Computed values

| compound | system | theory | remark | isotropic part of the ¹H hyperfine tensor [MHz] | principal hyperfine parameter A_ii of ¹H (smallest in magnitude) [MHz] | intermediate-magnitude principal value of the ¹H hyperfine tensor [MHz] | ¹H hyperfine coupling tensor principal component (largest in magnitude) [MHz] |
|---|---|---|---|---|---|---|---|
| amorphous InGaZnO4 | H atom (neighbours Ga at 1.55 Å (which has 2 O); nearest O at 1.77 and 2.83 Å) at an O vacancy holding one H (charge 0; as H on metal; the missing O was bonded to 1 In, 1 Ga and 1 Zn; nearest metals Ga at 1.6 Å, In at 1.8 Å, Ga at 2.6 Å, Ga at 3.5 Å and Ga at 3.6 Å) | HSE06 on r²SCAN geometries | not checked against measurements; a learned potential made the glass; the structure isn't a minimum in HSE06; this form is never the stable one in HSE06 | 265 | 262 | 262 | 271 |